Computed values

| Compound | Space group | System | Method | Remark | Lowest q = 0 optical phonon frequency ν_opt (minus sign if imaginary) [cm⁻¹] |
|---|---|---|---|---|---|
| PtPd2Si4 | R-3m | at 3 GPa | MACE-MPA-0 (machine-learned potential) | - | 37.17 |
| BiAsTe | C2/m | at 1 GPa | rVV10 | - | -37.00 |
| Y3NiAl5 | P-62m | - | SevenNet-0 (machine-learned potential) | - | 94.30 |
| Cd3SbClI2 | Pm | - | MACE-MPA-0 (machine-learned potential) | - | 19.33 |
| Mg3Pt2Au | P4/mmm | - | AM05 | - | 62.72 |
| Sn5SSe3Te | R3m | uniaxial [0001] strain of +1.5%, laterally clamped | SevenNet-l3i5 (machine-learned potential) | doubtful: a control may not isolate what it is meant to, or may not be quite as described | 29.19 |
| Pt3Au2Cu | P-3m1 | - | MACE-MPA-0 (machine-learned potential) | - | 28.17 |
| HfS3 | P21/m | +2% uniaxial strain along [100] | PET-OMat-S+D3(BJ) (machine-learned potential) | - | 62.16 |